When gas-phase ligand exchange between In(CH3)3 and TiCl4 to form In(CH3)2Cl and Ti(CH3)Cl3 is calculated with ωB97M-V//ωB97X-D3(BJ) (remark: not checked against measurements), the enthalpy change of the reaction at 298 K is -15.1 kJ/mol, the ΔG of reaction at 100 °C and 1 bar is -17.6 kJ/mol, the ΔG of reaction at 200 °C and 1 bar is -18.7 kJ/mol, the ΔG of reaction at 300 °C and 1 bar is -19.9 kJ/mol and the ΔG of reaction at 400 °C and 1 bar is -21.2 kJ/mol. When the gas-phase oxidative addition MoHCp(CO)2 + HCl → MoH2CpCl(CO)2 is calculated with PBE0-D3(BJ)//ωB97X-D3(BJ) (remark: the same calculation in ωB97M-V missed its lab check on transition metals' reaction enthalpies), the enthalpy change of the reaction at 298 K is -123.8 kJ/mol. We ran PBE0-D3(BJ)//ωB97X-D3(BJ) on gas-phase ligand exchange between ZrCl4 and Ga(CH3)3 to form Zr(CH3)Cl3 and Ga(CH3)2Cl (remark: not checked against measurements) and found that its enthalpy change of the reaction at 298 K is 34.0 kJ/mol. When the formation of GeH3SiH2Cl from GeH4 and SiHCl via gas-phase insertion is calculated with PW6B95-D3(BJ)//ωB97X-D3(BJ), the enthalpy change of the reaction at 298 K is -198.6 kJ/mol. When the gas-phase oxidative addition Ir(EtCp)(CO) + SiH4 → IrH(EtCp)(SiH3)(CO) is calculated with PBE0-D3(BJ)//ωB97X-D3(BJ) (remark: the same calculation in ωB97M-V missed its lab check on transition metals' reaction enthalpies; strong spin-orbit coupling is left out), the enthalpy change of the reaction at 298 K is -296.8 kJ/mol. We ran r2SCAN-D4//ωB97X-D3(BJ) on gas-phase ligand exchange between WH2(O)F2 and SiH4 to form WH3(O)F and SiH3F (remark: not checked against measurements) and found that its enthalpy change of the reaction at 298 K is -19.6 kJ/mol. We ran PW6B95-D3(BJ)//ωB97X-D3(BJ) on gas-phase ligand exchange between WH(O)2Cl and AlH3 to form WH2(O)2 and AlH2Cl (remark: not checked against measurements) and found that its enthalpy change of the reaction at 298 K is -8.7 kJ/mol. We ran PBE0-D3(BJ)//ωB97X-D3(BJ) on the gas-phase reaction TaCl5 + PH3 → Ta(PH2)Cl4 + HCl (remark: the same calculation in ωB97M-V missed its lab check on transition metals' reaction enthalpies) and found that its enthalpy change of the reaction at 298 K is 76.7 kJ/mol. When the gas-phase reaction NbF5 + CH3CH2OH → Nb(CH3CH2O)F4 + HF is calculated with PBE0-D3(BJ)//ωB97X-D3(BJ) (remark: the same calculation in ωB97M-V missed its lab check on transition metals' reaction enthalpies), the enthalpy change of the reaction at 298 K is -1.4 kJ/mol. When the gas-phase reaction Cu(iPr-amd) → Cu + iPr-amd (iPr-amd: N,N'-diisopropylacetamidinate) is calculated with CCSD(T)//PBE0-D3(BJ) (remark: not checked against measurements; the program warned about an electronic state), the reaction enthalpy Δ_rH at T = 298 K is 293.4 kJ/mol. When the gas-phase protolysis NbBr5 + HN(CH3)2 → Nb(N(CH3)2)Br4 + HBr is calculated with PBE0-D3(BJ)//ωB97X-D3(BJ) (remark: the same calculation in ωB97M-V missed its lab check on transition metals' reaction enthalpies), the enthalpy change of the reaction at 298 K is -4.3 kJ/mol. When the gas-phase oxidative addition Ru(Me-amd)2(CO) + SiH2Cl2 → Ru(Me-amd)2(SiH2Cl)Cl(CO) (Me-amd: N,N'-dimethylacetamidinate) is calculated with ωB97M-V//ωB97X-D3(BJ) (remark: this method missed its lab check on transition metals' reaction enthalpies; a species has a lower, rearranged form; the bond is only partly broken in the product), the enthalpy change of the reaction at 298 K is -46.4 kJ/mol, the ΔG of reaction at 100 °C and 1 bar is 31.1 kJ/mol, the ΔG of reaction at 200 °C and 1 bar is 50.7 kJ/mol, the ΔG of reaction at 300 °C and 1 bar is 70.0 kJ/mol and the ΔG of reaction at 400 °C and 1 bar is 88.9 kJ/mol. When the gas-phase protolysis Ni(EtCp)2 + CH3OH → Ni(CH3O)(EtCp) + EtCpH (EtCpH: 1-ethylcyclopentadiene) is calculated with PBE0-D3(BJ)//ωB97X-D3(BJ) (remark: the same calculation in ωB97M-V missed its lab check on transition metals' reaction enthalpies), the enthalpy change of the reaction at 298 K is 93.3 kJ/mol. We ran ωB97M-V//ωB97X-D3(BJ) on gas-phase ligand exchange between Pt(CH2CHCH2)2 and SiH3N(CH3)2 to give Pt(CH2CHCH2)(N(CH3)2) and SiH3CH2CHCH2 (remark: not checked against measurements) and found that its enthalpy change of the reaction at 298 K is 101.7 kJ/mol, its ΔG of reaction at 100 °C and 1 bar is 92.7 kJ/mol, its ΔG of reaction at 200 °C and 1 bar is 90.8 kJ/mol, its ΔG of reaction at 300 °C and 1 bar is 89.1 kJ/mol and its ΔG of reaction at 400 °C and 1 bar is 87.4 kJ/mol. When the gas-phase ligand exchange ZrF4 + SiCl4 → ZrClF3 + SiCl3F is calculated with PBE0-D3(BJ)//ωB97X-D3(BJ) (remark: not checked against measurements), the enthalpy change of the reaction at 298 K is -25.7 kJ/mol. We ran RPBE//PBE0-D3(BJ) on the gas-phase reaction CH3CH2NCH2 → CH2NCH2 + CH3 (remark: not checked against measurements) and found that its reaction enthalpy Δ_rH at T = 298 K is 281.3 kJ/mol. We ran r2SCAN-D4//ωB97X-D3(BJ) on the gas-phase abstraction SiH(N(CH3)2)3 + Cl → SiH(N(CH2)(CH3))(N(CH3)2)2 + HCl and found that its enthalpy change of the reaction at 298 K is -66.1 kJ/mol. When gas-phase ligand exchange between SiH2ClCH3 and Al(CH3)3 to form SiH2(CH3)2 and Al(CH3)2Cl is calculated with r2SCAN-D4//ωB97X-D3(BJ) (remark: not checked against measurements), the enthalpy change of the reaction at 298 K is -75.3 kJ/mol. When the gas-phase ligand exchange SnCl2 + Al(N(CH3)2)3 → Sn(N(CH3)2)Cl + Al(N(CH3)2)2Cl is calculated with r2SCAN-D4//ωB97X-D3(BJ) (remark: not checked against measurements), the enthalpy change of the reaction at 298 K is -13.6 kJ/mol. We ran CCSD(T)//ωB97X-D3(BJ) on gas-phase ligand exchange between RuOF4 and TiCl4 to form RuOClF3 and TiCl3F (remark: not checked against measurements) and found that its enthalpy change of the reaction at 298 K is -61.7 kJ/mol. When the gas-phase reaction Ga(CH3O)F2 + CH3OH → Ga(CH3O)2F + HF is calculated with r2SCAN-D4//ωB97X-D3(BJ), the enthalpy change of the reaction at 298 K is 24.7 kJ/mol. We ran PW6B95-D3(BJ)//ωB97X-D3(BJ) on the gas-phase abstraction Ti(N(CH3)2)2Cl2 + H → Ti(N(CH3)2)2Cl + HCl (remark: the same calculation in ωB97M-V missed its lab check on transition metals' reaction enthalpies) and found that its enthalpy change of the reaction at 298 K is 1.5 kJ/mol. When the gas-phase abstraction Ni(tmeda)Cl2 + F → Ni(CH3N(CH3)CH2CHN(CH3)CH3)Cl2 + HF (tmeda: tetramethylethylenediamine) is calculated with PBE0-D3(BJ)//ωB97X-D3(BJ) (remark: the same calculation in ωB97M-V missed its lab check on transition metals' reaction enthalpies; spin-contaminated), the enthalpy change of the reaction at 298 K is -200.2 kJ/mol. When gas-phase ligand exchange between SiH2ClCH3 and AlH3 to form SiH3Cl and AlH2(CH3) is calculated with CCSD(T)//ωB97X-D3(BJ) (remark: not checked against measurements), the enthalpy change of the reaction at 298 K is 7.2 kJ/mol. We ran PBE0-D3(BJ)//ωB97X-D3(BJ) on the gas-phase reaction Ta(NH2)2I3 + NH3 → Ta(NH2)3I2 + HI (remark: the same calculation in ωB97M-V missed its lab check on transition metals' reaction enthalpies) and found that its enthalpy change of the reaction at 298 K is 44.6 kJ/mol. When the gas-phase ligand exchange BBr3 + TiCl4 → BBr2Cl + TiBrCl3 is calculated with r2SCAN-D4//ωB97X-D3(BJ) (remark: not checked against measurements), the enthalpy change of the reaction at 298 K is -11.5 kJ/mol. When gas-phase ligand exchange between Sn(CH3)4 and Zn(C2H5)2 to form Sn(C2H5)(CH3)3 and Zn(C2H5)(CH3) is calculated with ωB97M-V//ωB97X-D3(BJ) (remark: not checked against measurements), the enthalpy change of the reaction at 298 K is -8.9 kJ/mol, the ΔG of reaction at 100 °C and 1 bar is -16.5 kJ/mol, the ΔG of reaction at 200 °C and 1 bar is -18.3 kJ/mol, the ΔG of reaction at 300 °C and 1 bar is -20.1 kJ/mol and the ΔG of reaction at 400 °C and 1 bar is -21.8 kJ/mol. When the gas-phase protolysis RuF5 + HBr → RuBrF4 + HF is calculated with PBE0-D3(BJ)//ωB97X-D3(BJ) (remark: the same calculation in ωB97M-V missed its lab check on transition metals' reaction enthalpies), the enthalpy change of the reaction at 298 K is -89.7 kJ/mol. We ran PW6B95-D3(BJ)//ωB97X-D3(BJ) on gas-phase ligand exchange between Co(CH2CHCH2)(CO)3 and SiH2I2 to form CoI(CO)3 and SiH2ICH2CHCH2 (remark: not checked against measurements) and found that its enthalpy change of the reaction at 298 K is -31.4 kJ/mol. When the gas-phase protolysis Mo(NH2)3Cl + NH3 → Mo(NH2)4 + HCl is calculated with PW6B95-D3(BJ)//ωB97X-D3(BJ) (remark: the same calculation in ωB97M-V missed its lab check on transition metals' reaction enthalpies), the enthalpy change of the reaction at 298 K is 85.9 kJ/mol. When the gas-phase oxidative addition Cu(hfac) + HCl → CuH(hfac)Cl (hfac: hexafluoroacetylacetonate) is calculated with r2SCAN-D4//ωB97X-D3(BJ) (remark: the same calculation in ωB97M-V missed its lab check on transition metals' reaction enthalpies; a species has a lower, rearranged form; a species is a high-lying triplet, not what would really form), the enthalpy change of the reaction at 298 K is 78.2 kJ/mol. We ran PBE0-D3(BJ)//ωB97X-D3(BJ) on the reaction of gaseous Mo(CH2CHCH2)Cp(CO)2 with SiCl4 to give MoCpCl(CO)2 and SiCl3CH2CHCH2 (remark: not checked against measurements) and found that its enthalpy change of the reaction at 298 K is 92.7 kJ/mol.